First-principles data

HSE06 predicts that the (011) surface plane of BaAu₂GeS₄ (No. 20) (top layer AuS, then 3 S, from the bulk band edges) has an ionization potential of 5.81 eV.
r2SCAN+rVV10 predicts that the (101̄7) surface plane of SnSe₂ (No. 166) (top layer Se, then Sn, from the bulk band edges) has an ionization potential of 6.17 eV.